compound; space group; functional; remark; E_form [eV atom⁻¹]; lab value
BaPbTiSnO6; P4/nmm; PBEsol; -; -2.42; -
ordered GaSe0.5S0.5; P-6m2; PBE+D3(BJ); -; -0.63; -
In2AsSb; P-4m2; vdW-DF-cx; -; -0.12; -
AuGaSe2; P-3m1; r2SCAN; -; -0.12; -
YSc4InN6; P4mm; PBEsol; -; -1.64; -
K5Sr2As3; I4/mmm; LDA; -; -0.72; -
CrTiNbN3; P-3m1; WC; doubtful: it includes the strain energy of another functional's geometry; -1.43; -
Ta2CSi; Pmmn; r2SCAN; -; -0.34; -
LaYAl2O6; P4/mmm; PBEsol; doubtful: it includes the strain energy of another functional's geometry; -3.38; -
ordered ZnS0.25Se0.5Te0.25; Pmm2; PBEsol; -; -0.61; -
PbSnAs2; R3m; PET-OMAD-S+D3(BJ) (machine-learned potential); -; 0.14; -
AsNbO4; Pnna; PBE; doubtful: it includes the strain energy of another functional's geometry; -1.94; -
pseudobrookite magnesium dititanate; -; WC; doubtful: it includes the strain energy of another functional's geometry; -3.08; formation enthalpy = -2509.3 kJ/mol (298 K, solution calorimetry)
B5P3As2; R3m; r2SCAN; -; -0.32; -
SnWS3Se; Ima2; PBEsol; -; -0.44; -
PbSi3Ge4; P3m1; PBEsol; -; 0.16; -
Cd2STe; R-3m; PBE; -; -0.34; -
ordered Sr0.5Ca0.5TiO3; P4/mmm; LDA; doubtful: it includes the strain energy of another functional's geometry; -3.62; -
ordered Sn0.375Ge0.625; P-43m; r2SCAN; doubtful: it includes the strain energy of another functional's geometry; 0.04; -
Pt4Ge3; C2/m; PBE; -; -0.23; -
K2AuInCl6; Fm-3m; PBEsol; -; -1.23; -
Sc4GaN5; C2/m; PBE; -; -1.50; -
LiNbO3-type zinc metatitanate; R3c; PW91; doubtful: it includes the strain energy of another functional's geometry; -2.38; ZnTiO3 (R-3): formation enthalpy = -2.681 eV/atom (298 K)
LaPb2TaO6; Pmm2; PBE; -; -2.27; -